Simulation summary

r2SCAN ΔSCF on r2SCAN+rVV10 geometries gives a C atom (bonded to 2 H, C and S) of intact adsorbed BuSH on bare Co(0001) slab (θ = 1.19 nm⁻²) (remark: not checked against measurements; at best metastable, as a reacted form is lower) a core-level C 1s binding-energy shift (relative to C bonded to 2 H, C and S in gaseous BuSH, after adding the adsorbate-free surface's work function) of -1.19 eV, an initial-state part of the C 1s shift (relative to C bonded to 2 H, C and S in gaseous BuSH, after adding the adsorbate-free surface's work function) of 1.54 eV and a final-state (screening) part of the C 1s shift (relative to C bonded to 2 H, C and S in gaseous BuSH, after adding the adsorbate-free surface's work function) of -2.73 eV. r2SCAN meta-GGA gives an Al-for-Si substitution next to the Cu interstitial in alpha-quartz silicon dioxide (charge +1, C1 symmetry, local vibrational mode: the highest of 2, mostly of atoms other than the defect's Al, in a phonon gap) (remark: its lab check passed, but had no case like this) a harmonic vibrational wavenumber of 962 cm^-1. PBEsol on HSE06 geometries gives Al on Hf's site next to Ta on Hf's site in monoclinic HfO2 [P21/c] (charge +1, spin 1/2, about C1 symmetry, nucleus: O with 3 Hf at 2.03 to 2.16 Å, 2.76 Å from the atom with the most spin) (remark: a lower, rearranged state exists) a ¹⁷O isotropic hyperfine coupling constant of -6.13 MHz, a ¹⁷O dipolar hyperfine coupling T (A∥ = a<sub>iso</sub> + 2T) of -10.8 MHz, an e²qQ/h for ¹⁷O of 1.06 MHz and a Voronoi spin population of the atom of 0.068 electrons. PBEsol ΔSCF on r2SCAN+rVV10 geometries predicts that a surface Ge atom (bonded to 3 Ge, and to Cl of the adsorbate; 1.7 Å below the adsorbate-free surface's top heavy atom) beside reacted HfCl4 (split into Cl3HHfO (with OH from the slab, on O) and Cl (on Ge)) on Ge(100)(2×1) with 0.5 ML OH and 0.5 ML H paired on each dimer, with OH confined to one side of the row (θ = 0.78 nm⁻²) (remark: its lab check passed, but had no case like this; a 3p hole stands in for the 3d one; other products may be lower) has a Ge 3d5/2 BE (vs. E<sub>vac</sub> of the adsorbate-free surface, one-point calibration to experiment) of 34.45 eV and a XPS chemical shift of Ge 3d5/2 from the substrate component of 0.58 eV. RPBE ΔSCF on r2SCAN+rVV10 geometries gives a Ti atom (in Br3Ti; bonded to 3 Br, and to 3 Ni and Si of the surface) of reacted TiBr4 (split into Br3Ti (on Ni and Si) and Br (on Si)) on pristine (010) facet of Pnma NiSi (smallest lattice constant b) (θ = 0.89 nm⁻²) (remark: its lab check passed, but had no case like this; the thin slab distorts; the surface is metastable, as it has a lower form; its calibration, in a metal, may not carry over; other products may be lower; less sure for a transition metal in a compound) an E<sub>B</sub>(Ti 2p3/2) (E<sub>F</sub> = 0, calibrated to one experimental line) of 454.77 eV. r2SCAN+rVV10 gives orthorhombic Pca2_1 ZrO<sub>2</sub> with La and Sc on 3.12% and 3.12% of the cation sites and compensating V_O on 1.56% of the O sites (at zero stress, one Zr<sub>30</sub>LaScO<sub>63</sub> SQS realization, spatially uniform switching, roles of polar and spacer layers exchanged) a cell volume per cation at the saddle point of 34.25 Å3 and a computed electronic band gap (at the transition state) of 3.99 eV. rev-vdW-DF2 gives GaSe 4-layer slab, AbbA/BccB/CbbC/AccA stacking (stacking sequence read from the bottom up, capital letters denote anions) (remark: not checked against measurements) a VBM relative to the vacuum level above of -5.417 eV and an E<sub>C</sub> − E<sub>vac</sub>,top of -4.391 eV. r2SCAN ΔSCF on HSE06 geometries predicts that an O atom (bonded to 1 Si at 1.66 Å and 1 As at 1.80 Å with an angle of 115°; bonded to the added As; 1.0 Å into the amorphous Si3N4 from the interface) at a Si dangling bond (backed by two N and one O) with As in place of the Si (charge 0; 0.4 Å into the amorphous Si3N4 from the interface) in a stack of layer of SiO<sub>2</sub> on top of Si<sub>3</sub>N<sub>4</sub> (remark: atoms' shifts narrowly missed their lab check; one small model of the interface) has a ΔE<sub>B</sub>(O 1s) relative to the same atom in the defect-free system of -0.61 eV.